Relaxed structures from a DFT study of these cases:
- (cyclopentadienyl)trimethoxohafnium adsorbed on a full inhibitor layer of aniline (bound by aniline + OH* → C6H6N* + H2O; 4.2 per nm²) on amorphous HfO2 with 6.7 OH per nm²
- the reaction [C6H6N]* + HfCp(OMe)3 → OMe* + [C6H6N]Hf(C5H5)(OMe)2 (HfCp(OMe)3 = (cyclopentadienyl)trimethoxohafnium) at a full inhibitor layer of aniline (bound by aniline + OH* → C6H6N* + H2O; 4.2 per nm²) on amorphous HfO2 with 6.7 OH per nm²
- the reaction O-H* + HfCp(OMe)3 → O-Hf(C5H5)(OMe)2* + MeOH (HfCp(OMe)3 = (cyclopentadienyl)trimethoxohafnium) at a full inhibitor layer of aniline (bound by aniline + OH* → C6H6N* + H2O; 4.2 per nm²) on amorphous HfO2 with 6.7 OH per nm²
- the reaction O-H* + HfCp(OMe)3 → O-Hf(OMe)3* + CpH (HfCp(OMe)3 = (cyclopentadienyl)trimethoxohafnium) at a full inhibitor layer of aniline (bound by aniline + OH* → C6H6N* + H2O; 4.2 per nm²) on amorphous HfO2 with 6.7 OH per nm²
- (cyclopentadienyl)trimethoxohafnium adsorbed on a full inhibitor layer of aniline (bound by aniline + OH* → C6H6N* + H2O; 4.2 per nm²), less one molecule per cell, on amorphous HfO2 with 6.7 OH per nm²
- the reaction O-H* + HfCp(OMe)3 → O-Hf(C5H5)(OMe)2* + MeOH (HfCp(OMe)3 = (cyclopentadienyl)trimethoxohafnium) at a full inhibitor layer of aniline (bound by aniline + OH* → C6H6N* + H2O; 4.2 per nm²), less one molecule per cell, on amorphous HfO2 with 6.7 OH per nm²
- the reaction O-H* + HfCp(OMe)3 → O-Hf(OMe)3* + CpH (HfCp(OMe)3 = (cyclopentadienyl)trimethoxohafnium) at a full inhibitor layer of aniline (bound by aniline + OH* → C6H6N* + H2O; 4.2 per nm²), less one molecule per cell, on amorphous HfO2 with 6.7 OH per nm²
- the reaction [C6H6N]* + HfCp(OMe)3 → OMe* + [C6H6N]Hf(C5H5)(OMe)2 (HfCp(OMe)3 = (cyclopentadienyl)trimethoxohafnium) at a full inhibitor layer of aniline (bound by aniline + OH* → C6H6N* + H2O; 4.2 per nm²), less one molecule per cell, on amorphous HfO2 with 6.7 OH per nm²

They can include metastable forms and reference structures, such as a clean host or a free molecule. Learned potentials proposed many of the starting structures, and made any amorphous part.

A slab (C38H53Hf29N5O61), relaxed in r2SCAN+rVV10 with the first 49 atoms held:
186
Lattice="11.0452 0 0 -0.3012 10.8186 0 0 0 35" pbc="T T F"
H 3.936 6.808 6
O 4.147 7.473 6.655
H 0.503 1.544 7.021
H 2.618 3.776 7.005
O 1.034 0.885 7.479
O 1.971 3.436 7.627
H 6.892 8.544 7.691
O 1.544 9.102 7.87
O 9.528 8.735 8.066
Hf 3.057 7.979 8.209
H 4.377 10.627 8.22
O 2.018 6.307 8.3
O 4.565 9.685 8.311
O 6.901 8.257 8.61
Hf -0.088 9.996 8.559
O 10.165 4.413 8.75
Hf 2.333 1.742 8.914
O 4.261 1.958 8.916
Hf 1.026 4.792 8.981
H 6.879 6.044 8.958
O 9.872 0.572 9.287
O 6.962 5.309 9.578
O 7.571 2.533 9.751
Hf 8.725 8.243 9.782
O 1.72 0.124 9.932
Hf 5.617 9.168 10.042
O 1.548 3.061 10.13
Hf 8.717 4.309 10.109
O 3.958 7.954 10.117
Hf 5.618 2.347 10.356
O 9.403 6.454 10.389
O 10.53 9.066 10.431
O 5.564 0.263 10.567
Hf 8.797 1.012 10.78
O 7.66 9.826 10.836
O 0.983 5.385 10.872
O 5.046 4.194 10.951
O 6.887 7.56 10.973
O 9.74 2.813 11.216
Hf 6.206 5.764 11.69
O 1.466 8.172 11.661
Hf 0.733 10.249 11.7
Hf -0.152 6.857 11.828
Hf 0.517 3.438 11.92
O 7.726 4.499 11.956
O 4.279 2.079 12.061
O 6.846 1.814 12.203
Hf 3.387 7.977 12.179
O 5.192 9.052 12.168
O 9.966 0.188 12.262
O 1.002 1.495 12.348
O 4.175 6.127 12.348
Hf 5.156 0.294 12.645
O 10.277 5.034 12.583
O 2.791 10.185 12.556
Hf 4.041 3.954 12.812
O 9.398 8.111 12.795
Hf 7.376 8.692 12.758
O 2.069 4.035 13.159
O 6.748 6.892 13.473
O 6.699 10.461 13.51
Hf 7.476 3.157 13.57
O 5.804 4.337 13.6
O 0.434 9.92 13.724
O 0.375 6.866 13.902
Hf 10.781 1.074 13.986
O -0.048 3.154 14.204
O 8.852 1.756 14.292
O 3 8.101 14.262
O 4.462 0.033 14.564
Hf 10.233 5.144 14.564
O 3.872 2.821 14.808
O 8.285 4.705 14.823
Hf 10.144 8.619 14.751
Hf 2.227 10.077 14.771
O 7.927 8.753 14.888
O 6.498 1.91 14.964
H 5.673 5.008 14.962
O 1.589 1.233 15.069
Hf 1.879 3.355 15.113
Hf 7.9 0.162 15.171
O 3.213 5.244 15.206
Hf 7.482 6.669 15.384
Hf 1.884 6.804 15.365
O 9.616 10.545 15.383
O 9.497 6.827 15.594
O 0.747 5.028 15.808
O 0.938 8.635 15.838
Hf 4.849 1.492 15.91
O 5.801 5.43 15.881
O 6.534 0.148 16.728
H 7.493 3.679 16.686
N 3.095 10.674 16.856
Hf 4.18 4.889 17.015
H 0.777 0.36 17.133
H 3.858 10.048 17.122
O 2.572 3.475 17.158
N 6.951 7.383 17.29
N 2.794 6.747 17.391
H 3.515 7.473 17.41
H 6.326 10.406 17.519
H 6.067 7.022 17.637
H 9.515 8.044 17.617
N 5.135 2.889 17.675
C 7.536 3.386 17.724
H 2.166 3.009 17.9
H 9.616 3.857 17.906
C 2.734 0.304 18.022
C 1.37 0.614 18.001
H 0.702 5.289 18.137
C 7.453 8.315 18.172
C 8.826 8.609 18.236
H 4.438 2.575 18.353
C 6.378 2.939 18.365
C 8.734 3.485 18.421
O 4.935 5.621 18.644
C 2.052 6.897 18.583
C 0.965 6.057 18.855
H 10.758 1.483 19.032
C 0.771 1.25 19.082
H 5.545 8.759 19.075
C 6.608 8.996 19.079
C 3.445 0.554 19.209
C 9.322 9.516 19.158
H 10.392 9.68 19.2
H 4.499 0.284 19.256
H 3.197 8.569 19.301
C 2.365 7.902 19.505
H 6.757 5.689 19.6
C 6.462 2.563 19.708
C 8.807 3.129 19.764
C 5.685 5.75 19.818
C 0.208 6.241 20.006
C 7.116 9.906 19.999
C 8.478 10.181 20.044
C 1.5 1.559 20.227
H 5.569 2.223 20.225
H 10.395 5.601 20.18
C 2.838 1.176 20.294
H 9.736 3.212 20.318
H 5.482 6.708 20.306
C 7.664 2.654 20.395
H 5.428 4.943 20.507
C 1.606 8.081 20.652
H 6.439 10.404 20.686
H 9.177 0.071 20.76
C 0.519 7.252 20.911
H 1.034 2.065 21.063
H 3.404 1.391 21.194
H 1.856 8.889 21.332
H 7.716 2.354 21.434
H 3.625 6.251 21.734
H -0.1 7.416 21.785
H 1.173 5.124 22.395
H 5.113 0.942 22.513
H 5.83 4.959 22.593
H 9.91 5.197 22.8
C 3.936 6.122 22.761
N 1.378 4.283 22.923
H 6.082 2.335 23.028
C 0.224 3.585 23.24
C 9.996 4.174 23.154
C 5.094 5.448 23.214
C 5.204 1.726 23.276
O 4.048 2.504 23.324
C 8.863 3.478 23.546
H 7.897 3.968 23.482
H 1.268 1.764 23.735
C 0.3 2.256 23.697
C 3.234 6.593 23.9
H 2.302 7.137 23.884
C 8.953 2.171 24.016
Hf 3.144 4.081 24.005
C 10.206 1.569 24.085
H 5.385 1.234 24.238
H 8.066 1.629 24.319
H 10.298 0.549 24.438
C 5.098 5.482 24.629
C 3.95 6.201 25.052
H 5.845 5.04 25.273
O 2.506 3.524 25.713
H 3.663 6.389 26.076
H 0.821 3.448 26.873
C 1.912 3.426 26.968
H 2.198 2.487 27.451
H 2.222 4.255 27.614

A slab (C25H36Hf28N4O59), relaxed in r2SCAN+rVV10 with the first 49 atoms held:
152
Lattice="11.0452 0 0 -0.3012 10.8186 0 0 0 35" pbc="T T F"
H 3.936 6.808 6
O 4.147 7.473 6.655
H 0.503 1.544 7.021
H 2.618 3.776 7.005
O 1.034 0.885 7.479
O 1.971 3.436 7.627
H 6.892 8.544 7.691
O 1.544 9.102 7.869
O 9.528 8.735 8.066
Hf 3.057 7.979 8.209
H 4.377 10.627 8.22
O 2.018 6.307 8.3
O 4.565 9.685 8.311
O 6.901 8.257 8.61
Hf -0.088 9.996 8.559
O 10.165 4.413 8.75
Hf 2.333 1.742 8.914
O 4.261 1.958 8.916
Hf 1.026 4.792 8.981
H 6.879 6.044 8.958
O 9.872 0.572 9.287
O 6.962 5.309 9.578
O 7.571 2.533 9.751
Hf 8.725 8.243 9.782
O 1.72 0.124 9.932
Hf 5.617 9.168 10.042
O 1.548 3.061 10.13
Hf 8.717 4.309 10.109
O 3.958 7.954 10.117
Hf 5.618 2.347 10.356
O 9.403 6.454 10.389
O 10.53 9.066 10.431
O 5.564 0.263 10.567
Hf 8.797 1.012 10.78
O 7.66 9.826 10.836
O 0.983 5.385 10.872
O 5.046 4.194 10.951
O 6.887 7.56 10.973
O 9.74 2.813 11.216
Hf 6.206 5.764 11.69
O 1.466 8.172 11.661
Hf 0.733 10.249 11.7
Hf -0.152 6.857 11.828
Hf 0.517 3.438 11.92
O 7.726 4.499 11.956
O 4.279 2.079 12.061
O 6.846 1.814 12.203
Hf 3.387 7.977 12.179
O 5.192 9.052 12.168
O 9.968 0.19 12.261
O 4.176 6.127 12.35
O 1.005 1.496 12.353
Hf 5.154 0.294 12.646
O 10.276 5.035 12.583
O 2.789 10.186 12.558
Hf 4.042 3.954 12.813
O 9.395 8.113 12.798
Hf 7.373 8.687 12.761
O 2.069 4.043 13.157
O 6.748 6.886 13.477
O 6.702 10.459 13.508
Hf 7.477 3.157 13.565
O 5.804 4.335 13.607
O 0.435 9.92 13.724
O 0.373 6.869 13.901
Hf 10.779 1.074 13.986
O -0.048 3.154 14.201
O 8.852 1.757 14.297
O 3.003 8.101 14.259
O 4.46 0.025 14.568
Hf 10.234 5.145 14.564
O 3.865 2.81 14.787
O 8.285 4.704 14.826
Hf 10.144 8.616 14.752
Hf 2.221 10.081 14.777
O 7.917 8.744 14.898
O 6.498 1.907 14.952
H 5.672 4.99 14.992
O 1.579 1.23 15.086
Hf 1.881 3.356 15.106
Hf 7.9 0.157 15.169
O 3.216 5.234 15.215
Hf 7.48 6.658 15.391
Hf 1.894 6.803 15.357
O 9.614 10.54 15.377
O 9.495 6.825 15.595
O 0.752 5.027 15.8
O 0.942 8.635 15.836
Hf 4.853 1.499 15.9
O 5.804 5.415 15.909
H 7.557 3.505 16.648
O 6.527 0.147 16.718
N 3.106 10.69 16.868
Hf 4.171 4.899 17.037
H 3.882 10.066 17.099
H 0.845 0.558 17.233
O 2.578 3.478 17.156
N 6.951 7.343 17.319
N 2.822 6.778 17.371
H 3.538 7.508 17.389
H 6.311 10.404 17.508
H 9.478 8.15 17.55
N 5.158 2.872 17.665
C 7.569 3.322 17.712
H 6.101 6.942 17.701
H 2.208 2.959 17.882
H 9.657 3.759 17.892
C 2.812 0.316 18.063
C 1.467 0.71 18.105
H 0.688 5.348 18.074
C 7.421 8.33 18.154
C 8.775 8.711 18.155
H 4.46 2.584 18.352
C 6.385 2.977 18.369
C 8.753 3.471 18.423
C 2.024 6.967 18.526
O 4.854 5.495 18.74
C 0.918 6.145 18.771
C 9.242 9.699 19.005
H 10.3 9.926 18.998
H 5.523 8.696 19.111
C 6.567 8.999 19.062
H 4.615 0.153 19.231
C 3.572 0.462 19.237
H 10.937 1.593 19.247
H 3.143 8.655 19.235
C 0.934 1.293 19.251
C 2.294 8.005 19.419
C 6.429 2.773 19.752
C 8.787 3.276 19.8
C 0.101 6.384 19.868
C 7.046 9.991 19.91
C 8.387 10.36 19.882
H 10.271 5.762 20.019
C 5.232 5.922 20.016
H 6.292 6.195 20.023
H 5.514 2.52 20.277
H 4.638 6.785 20.334
C 3.025 1.019 20.386
C 1.706 1.461 20.397
H 9.71 3.404 20.354
H 9.058 0.318 20.537
C 7.614 2.923 20.457
C 1.478 8.234 20.518
H 6.365 10.482 20.598
H 5.082 5.116 20.741
C 0.371 7.425 20.748
H 1.703 9.062 21.181
H 3.638 1.115 21.275
H 1.283 1.913 21.286
H 7.618 2.768 21.531
H 10.762 7.617 21.589

A molecule (C13H17HfNO2), relaxed in r2SCAN+rVV10:
34
C13H17HfNO2
N -0.931 0.739 -0.347
C -1.947 -0.19 -0.52
C -1.722 -1.558 -0.298
C -2.74 -2.482 -0.472
C -4.01 -2.081 -0.872
C -4.245 -0.729 -1.096
C -3.234 0.203 -0.925
H -1.264 1.671 -0.549
H -0.739 -1.898 0.016
H -2.536 -3.532 -0.292
H -4.801 -2.808 -1.007
H -5.228 -0.393 -1.408
H -3.43 1.256 -1.103
Hf 1.036 0.408 0.238
C 2.669 2.072 -0.685
C 1.429 2.745 -0.648
C 1.051 2.894 0.711
C 2.059 2.314 1.511
C 3.055 1.793 0.649
H 3.213 1.79 -1.574
H 0.863 3.076 -1.505
H 0.147 3.359 1.073
H 2.057 2.248 2.589
H 3.949 1.27 0.955
C 2.287 -1.524 -2.092
O 1.69 -0.892 -1.004
H 2.72 -2.482 -1.786
H 1.548 -1.715 -2.875
H 3.087 -0.906 -2.516
C 0.791 -0.942 3.213
O 0.884 -0.573 1.873
H 1.256 -1.919 3.372
H -0.258 -1.005 3.519
H 1.295 -0.212 3.858

A slab (C32H48Hf29N4O62), relaxed in r2SCAN+rVV10 with the first 49 atoms held:
175
Lattice="11.0452 0 0 -0.3012 10.8186 0 0 0 32.5" pbc="T T F"
H 3.936 6.808 6
O 4.147 7.473 6.655
H 0.503 1.544 7.021
H 2.618 3.776 7.005
O 1.034 0.885 7.479
O 1.971 3.436 7.627
H 6.892 8.544 7.691
O 1.544 9.102 7.869
O 9.528 8.735 8.066
Hf 3.057 7.979 8.209
H 4.377 10.627 8.22
O 2.018 6.307 8.3
O 4.565 9.685 8.312
O 6.901 8.257 8.61
Hf -0.088 9.996 8.559
O 10.165 4.413 8.75
Hf 2.333 1.742 8.914
O 4.261 1.958 8.916
Hf 1.026 4.792 8.981
H 6.879 6.044 8.958
O 9.872 0.572 9.287
O 6.962 5.309 9.578
O 7.571 2.533 9.751
Hf 8.725 8.243 9.782
O 1.72 0.124 9.932
Hf 5.617 9.168 10.042
O 1.548 3.061 10.13
Hf 8.717 4.309 10.109
O 3.958 7.954 10.117
Hf 5.618 2.347 10.356
O 9.403 6.454 10.389
O 10.53 9.066 10.431
O 5.564 0.263 10.567
Hf 8.797 1.012 10.78
O 7.66 9.826 10.836
O 0.983 5.385 10.872
O 5.046 4.194 10.951
O 6.887 7.56 10.973
O 9.74 2.813 11.216
Hf 6.206 5.764 11.69
O 1.466 8.172 11.661
Hf 0.733 10.249 11.7
Hf -0.152 6.857 11.828
Hf 0.517 3.438 11.92
O 7.726 4.499 11.956
O 4.279 2.079 12.061
O 6.846 1.814 12.203
Hf 3.387 7.977 12.179
O 5.192 9.052 12.168
O 9.964 0.187 12.264
O 0.999 1.493 12.351
O 4.178 6.125 12.351
O 2.788 10.192 12.549
Hf 5.156 0.296 12.645
O 10.279 5.036 12.585
Hf 4.043 3.956 12.818
O 9.398 8.108 12.802
Hf 7.374 8.686 12.761
O 2.071 4.022 13.15
O 6.751 6.883 13.477
O 6.701 10.456 13.508
Hf 7.477 3.153 13.568
O 5.805 4.334 13.615
O 0.435 9.91 13.729
O 0.389 6.869 13.903
Hf 10.777 1.071 13.987
O -0.05 3.154 14.205
O 2.987 8.115 14.244
O 8.851 1.758 14.301
O 4.453 0.036 14.557
Hf 10.24 5.144 14.566
O 3.864 2.821 14.824
O 8.292 4.699 14.827
Hf 10.14 8.617 14.753
Hf 2.226 10.092 14.775
O 6.486 1.9 14.942
O 7.922 8.742 14.894
H 5.717 4.96 14.985
O 1.577 1.225 15.079
Hf 1.874 3.356 15.11
Hf 7.896 0.159 15.168
O 3.196 5.235 15.168
Hf 7.485 6.654 15.391
Hf 1.897 6.829 15.365
O 9.612 10.539 15.372
O 9.501 6.821 15.593
O 0.755 5.034 15.808
Hf 4.848 1.486 15.919
O 5.83 5.396 15.907
O 0.944 8.623 15.867
H 7.565 3.387 16.631
O 6.528 0.159 16.717
N 3.128 10.664 16.851
Hf 4.148 4.917 16.965
H 3.873 9.989 17.039
O 2.578 3.471 17.142
O 3.004 6.726 17.168
H 0.93 0.707 17.288
N 6.993 7.356 17.328
H 9.547 8.094 17.495
H 6.328 10.431 17.518
N 5.138 2.907 17.654
C 7.567 3.227 17.699
H 6.092 7.058 17.689
H 2.044 3.329 17.934
H 9.676 3.546 17.886
H 0.252 5.588 17.923
H 2.986 7.258 17.971
C 2.869 0.249 18.085
C 7.507 8.357 18.124
C 8.874 8.688 18.102
C 1.562 0.748 18.165
H 4.421 2.642 18.331
C 6.366 2.953 18.359
C 8.751 3.328 18.414
N 4.707 5.466 18.916
C -0.059 5.968 18.899
H 9.89 5.965 18.931
C 9.388 9.687 18.913
H 10.45 9.897 18.872
H 0.272 7.013 18.982
C 6.688 9.093 19.009
H 5.536 4.895 19.085
H 5.637 8.826 19.088
H 4.356 10.676 19.221
C 3.647 0.256 19.254
C 1.09 1.304 19.349
H 0.078 1.696 19.381
H 2.571 6.917 19.719
C 6.383 2.795 19.75
C 8.765 3.179 19.797
C 7.213 10.092 19.821
C 8.566 10.406 19.776
O 0.488 5.175 19.922
C 4.658 6.398 19.938
C 3.507 7.157 20.215
H 5.451 2.595 20.27
H 9.273 0.373 20.399
C 3.159 0.793 20.438
H 9.688 3.269 20.351
C 1.884 1.345 20.492
C 7.572 2.914 20.459
H 6.552 10.628 20.494
H 6.678 6.014 20.564
C 5.788 6.607 20.755
H 9.093 6.911 21.04
C 3.525 8.133 21.206
H 0.386 8.183 21.206
H 3.789 0.785 21.322
H 1.507 1.795 21.403
H 2.635 8.725 21.383
H 7.563 2.799 21.537
C 5.786 7.56 21.756
H 4.366 4.342 21.927
Hf 0.559 5.062 21.867
C 9.78 6.851 21.873
C -0.02 7.522 21.959
C 4.66 8.351 21.978
O 10.812 3.351 22.31
O 2.393 4.748 22.289
H 9.647 1.665 22.399
H 6.682 7.708 22.351
C 3.706 4.663 22.74
H 4.664 9.112 22.749
C 9.617 6.086 23.046
C 10.087 2.426 23.055
H 4.061 5.637 23.092
C 0.584 7.175 23.189
H 8.781 5.438 23.268
H 1.552 7.504 23.538
H 9.272 2.91 23.61
H 3.785 3.94 23.56
H 10.732 1.914 23.777
C 10.763 6.277 23.861
H -0.1 5.817 24.822

A slab (C32H48Hf29N4O62), relaxed in r2SCAN+rVV10 with the first 49 atoms held:
175
Lattice="11.0452 0 0 -0.3012 10.8186 0 0 0 32.5" pbc="T T F"
H 3.936 6.808 6
O 4.147 7.473 6.655
H 0.503 1.544 7.021
H 2.618 3.776 7.005
O 1.034 0.885 7.479
O 1.971 3.436 7.627
H 6.892 8.544 7.691
O 1.544 9.102 7.869
O 9.528 8.735 8.066
Hf 3.057 7.979 8.209
H 4.377 10.627 8.22
O 2.018 6.307 8.3
O 4.565 9.685 8.312
O 6.901 8.257 8.61
Hf -0.088 9.996 8.559
O 10.165 4.413 8.75
Hf 2.333 1.742 8.914
O 4.261 1.958 8.916
Hf 1.026 4.792 8.981
H 6.879 6.044 8.958
O 9.872 0.572 9.287
O 6.962 5.309 9.578
O 7.571 2.533 9.751
Hf 8.725 8.243 9.782
O 1.72 0.124 9.932
Hf 5.617 9.168 10.042
O 1.548 3.061 10.13
Hf 8.717 4.309 10.109
O 3.958 7.954 10.117
Hf 5.618 2.347 10.356
O 9.403 6.454 10.389
O 10.53 9.066 10.431
O 5.564 0.263 10.567
Hf 8.797 1.012 10.78
O 7.66 9.826 10.836
O 0.983 5.385 10.872
O 5.046 4.194 10.951
O 6.887 7.56 10.973
O 9.74 2.813 11.216
Hf 6.206 5.764 11.69
O 1.466 8.172 11.661
Hf 0.733 10.249 11.7
Hf -0.152 6.857 11.828
Hf 0.517 3.438 11.92
O 7.726 4.499 11.956
O 4.279 2.079 12.061
O 6.846 1.814 12.203
Hf 3.387 7.977 12.179
O 5.192 9.052 12.168
O 9.964 0.187 12.264
O 1 1.493 12.351
O 4.178 6.126 12.352
Hf 5.155 0.296 12.646
O 10.28 5.036 12.586
O 2.788 10.191 12.55
Hf 4.043 3.955 12.817
O 9.398 8.108 12.802
Hf 7.374 8.687 12.761
O 2.07 4.026 13.149
O 6.751 6.885 13.479
O 6.701 10.456 13.508
Hf 7.477 3.154 13.567
O 5.805 4.336 13.615
O 0.435 9.909 13.73
O 0.387 6.87 13.905
Hf 10.777 1.071 13.987
O -0.051 3.154 14.204
O 2.986 8.113 14.245
O 8.851 1.758 14.301
O 4.454 0.033 14.56
Hf 10.24 5.145 14.568
O 3.865 2.817 14.809
O 8.291 4.701 14.826
Hf 10.139 8.617 14.753
Hf 2.225 10.09 14.777
O 6.484 1.9 14.939
O 7.922 8.744 14.893
H 5.716 4.96 14.988
O 1.578 1.225 15.078
Hf 1.874 3.355 15.105
Hf 7.895 0.16 15.169
O 3.195 5.23 15.175
Hf 7.483 6.656 15.392
Hf 1.896 6.828 15.368
O 9.612 10.54 15.373
O 9.499 6.822 15.596
O 0.756 5.033 15.807
Hf 4.845 1.49 15.915
O 5.829 5.397 15.91
O 0.944 8.622 15.869
H 7.568 3.385 16.618
O 6.526 0.164 16.716
N 3.12 10.671 16.856
Hf 4.148 4.914 16.97
O 2.588 3.458 17.133
H 3.866 10 17.055
O 3.003 6.725 17.172
H 0.911 0.692 17.265
N 6.98 7.368 17.324
H 9.529 8.116 17.494
H 6.324 10.436 17.518
N 5.147 2.907 17.653
C 7.576 3.225 17.686
H 6.079 7.067 17.682
H 2.094 3.216 17.926
H 9.686 3.54 17.861
H 0.29 5.566 17.953
H 2.978 7.252 17.978
C 2.85 0.265 18.082
C 1.538 0.754 18.145
C 7.489 8.369 18.123
C 8.855 8.704 18.104
H 4.435 2.64 18.334
C 6.378 2.955 18.353
C 8.763 3.325 18.394
N 4.705 5.461 18.922
C -0.073 5.976 18.899
H 9.876 5.96 18.878
C 9.366 9.699 18.923
H 10.429 9.91 18.884
H 0.242 7.027 18.964
C 6.667 9.098 19.012
H 5.541 4.899 19.088
H 5.617 8.83 19.089
H 4.327 10.718 19.241
C 3.616 0.294 19.258
C 1.053 1.331 19.315
H 0.039 1.716 19.33
C 6.402 2.798 19.744
H 2.549 6.873 19.735
C 8.784 3.176 19.777
C 7.19 10.093 19.83
C 8.543 10.411 19.789
C 4.644 6.388 19.947
O 0.429 5.224 19.972
C 3.482 7.127 20.23
H 5.472 2.601 20.269
H 9.709 3.266 20.33
H 9.247 0.375 20.418
C 3.116 0.849 20.429
C 7.595 2.915 20.446
C 1.838 1.399 20.463
H 6.529 10.622 20.508
H 6.674 6.038 20.562
C 5.774 6.614 20.76
H 9.038 7.008 20.954
C 3.487 8.1 21.225
H 0.323 8.273 21.225
H 3.738 0.86 21.318
H 1.451 1.865 21.362
H 2.585 8.672 21.409
H 7.594 2.798 21.524
C 9.681 6.953 21.821
C 5.76 7.564 21.764
H 4.192 4.265 21.943
Hf 0.463 5.159 21.916
C -0.121 7.619 21.962
C 4.621 8.334 21.993
O 10.714 3.447 22.357
O 2.285 4.856 22.394
H 6.655 7.726 22.355
H 9.603 1.735 22.555
C 3.617 4.704 22.765
H 4.614 9.092 22.768
H 4.066 5.671 23.009
C 9.458 6.197 22.99
C 10.013 2.552 23.16
H 8.609 5.555 23.177
C 0.42 7.281 23.224
H 3.696 4.046 23.639
H 1.368 7.614 23.62
H 9.18 3.046 23.676
H 10.669 2.112 23.919
C 10.564 6.389 23.858
H 10.695 5.938 24.831

A slab (C32H48Hf29N4O62), relaxed in r2SCAN+rVV10 with the first 49 atoms held:
175
Lattice="11.0452 0 0 -0.3012 10.8186 0 0 0 32.5" pbc="T T F"
H 3.936 6.808 6
O 4.147 7.473 6.655
H 0.503 1.544 7.021
H 2.618 3.776 7.005
O 1.034 0.885 7.479
O 1.971 3.436 7.627
H 6.892 8.544 7.691
O 1.544 9.102 7.869
O 9.528 8.735 8.066
Hf 3.057 7.979 8.209
H 4.377 10.627 8.22
O 2.018 6.307 8.3
O 4.565 9.685 8.312
O 6.901 8.257 8.61
Hf -0.088 9.996 8.559
O 10.165 4.413 8.75
Hf 2.333 1.742 8.914
O 4.261 1.958 8.916
Hf 1.026 4.792 8.981
H 6.879 6.044 8.958
O 9.872 0.572 9.287
O 6.962 5.309 9.578
O 7.571 2.533 9.751
Hf 8.725 8.243 9.782
O 1.72 0.124 9.932
Hf 5.617 9.168 10.042
O 1.548 3.061 10.13
Hf 8.717 4.309 10.109
O 3.958 7.954 10.117
Hf 5.618 2.347 10.356
O 9.403 6.454 10.389
O 10.53 9.066 10.431
O 5.564 0.263 10.567
Hf 8.797 1.012 10.78
O 7.66 9.826 10.836
O 0.983 5.385 10.872
O 5.046 4.194 10.951
O 6.887 7.56 10.973
O 9.74 2.813 11.216
Hf 6.206 5.764 11.69
O 1.466 8.172 11.661
Hf 0.733 10.249 11.7
Hf -0.152 6.857 11.828
Hf 0.517 3.438 11.92
O 7.726 4.499 11.956
O 4.279 2.079 12.061
O 6.846 1.814 12.203
Hf 3.387 7.977 12.179
O 5.192 9.052 12.168
O 9.964 0.187 12.263
O 0.999 1.493 12.351
O 4.177 6.123 12.35
O 2.788 10.191 12.546
Hf 5.156 0.295 12.643
O 10.28 5.035 12.584
Hf 4.042 3.958 12.816
O 9.398 8.107 12.801
Hf 7.375 8.685 12.761
O 2.071 4.012 13.154
O 6.749 6.881 13.475
O 6.702 10.455 13.508
Hf 7.479 3.15 13.569
O 5.804 4.326 13.617
O 0.435 9.909 13.728
O 0.391 6.866 13.901
Hf 10.779 1.071 13.987
O -0.052 3.153 14.209
O 2.988 8.118 14.244
O 8.853 1.755 14.298
O 4.452 0.041 14.551
Hf 10.242 5.142 14.565
O 8.293 4.695 14.828
Hf 10.14 8.617 14.753
Hf 2.225 10.093 14.775
O 6.492 1.897 14.947
O 3.863 2.828 14.862
O 7.922 8.739 14.892
H 5.721 4.954 14.98
O 1.576 1.225 15.081
Hf 1.872 3.356 15.118
Hf 7.899 0.157 15.168
O 3.198 5.245 15.154
Hf 7.488 6.65 15.388
Hf 1.896 6.831 15.364
O 9.612 10.538 15.372
O 9.503 6.819 15.588
O 0.754 5.036 15.81
Hf 4.856 1.475 15.926
O 5.833 5.391 15.903
O 0.943 8.623 15.866
O 6.537 0.151 16.721
H 7.542 3.406 16.666
N 3.139 10.647 16.842
Hf 4.147 4.912 16.952
H 3.882 9.965 17.01
O 2.549 3.495 17.161
O 2.993 6.713 17.173
H 0.967 0.742 17.32
N 7.01 7.344 17.327
H 9.571 8.067 17.494
H 6.341 10.423 17.523
N 5.11 2.894 17.659
C 7.536 3.224 17.731
H 6.109 7.05 17.691
H 1.953 3.533 17.921
H 9.641 3.552 17.946
H 0.175 5.63 17.897
H 2.981 7.247 17.974
C 2.896 0.206 18.092
C 7.533 8.341 18.124
C 8.902 8.663 18.102
C 1.602 0.734 18.196
H 4.379 2.638 18.324
C 6.331 2.93 18.376
C 8.712 3.318 18.46
N 4.74 5.47 18.892
C -0.07 5.947 18.914
C 9.422 9.657 18.915
H 10.485 9.863 18.873
H 5.577 4.903 19.038
H 9.883 5.947 19.014
H 0.274 6.983 19.042
C 6.719 9.079 19.012
H 5.669 8.812 19.093
H 4.382 10.56 19.198
C 3.682 0.156 19.253
C 1.148 1.252 19.404
H 0.147 1.67 19.457
H 2.616 6.913 19.737
C 6.336 2.743 19.763
C 8.714 3.141 19.839
O 0.535 5.086 19.85
C 7.249 10.073 19.825
C 8.605 10.379 19.779
C 4.703 6.382 19.929
C 3.557 7.138 20.233
H 5.4 2.524 20.267
H 9.318 0.342 20.404
H 9.633 3.222 20.403
C 3.212 0.657 20.46
C 1.947 1.228 20.543
C 7.517 2.855 20.485
H 6.729 5.982 20.527
H 6.592 10.611 20.5
C 5.842 6.574 20.739
H 9.187 6.773 21.218
H 0.499 8.024 21.227
C 3.586 8.092 21.244
H 3.847 0.605 21.338
H 2.699 8.682 21.44
H 1.585 1.651 21.471
H 7.498 2.717 21.561
H 4.527 4.206 21.832
Hf 0.684 4.898 21.793
C 5.851 7.503 21.761
C 9.937 6.692 21.993
C 0.146 7.352 21.996
C 4.728 8.29 22.012
O 2.529 4.539 22.128
O 10.91 3.198 22.228
H 9.595 1.627 22.341
H 6.751 7.637 22.352
C 3.829 4.496 22.624
H 4.739 9.034 22.799
C 10.186 2.286 22.989
H 4.139 5.478 22.996
C 9.857 5.904 23.16
C 0.84 6.972 23.166
H 3.904 3.767 23.441
H 9.034 5.26 23.434
H 1.837 7.283 23.443
H 10.857 1.656 23.584
H 9.497 2.794 23.677
C 0.02 6.066 23.885
H 0.274 5.581 24.816
